DFT results

a (001)-oriented Ge$_{4}$Ir surface [Ccce] (8.5 Å thick film) was studied in r2SCAN+SOC, where its electronic density of states near the Fermi level (within about 0.2 eV) equals 0.450 states/eV per atom.
Within PBEsol, MoTa$_{2}$W$_{2}$ [R-3m] is found to have an electronic density of states near the Fermi level (within about 0.2 eV) of 0.503 states/eV per atom, a G$_{Hill}$ of 101.3 GPa, an E$_{Hill}$ of 269.8 GPa, a c$_{11}$ of 394.9 GPa, a c$_{12}$ of 199.9 GPa and a c$_{13}$ of 205.6 GPa.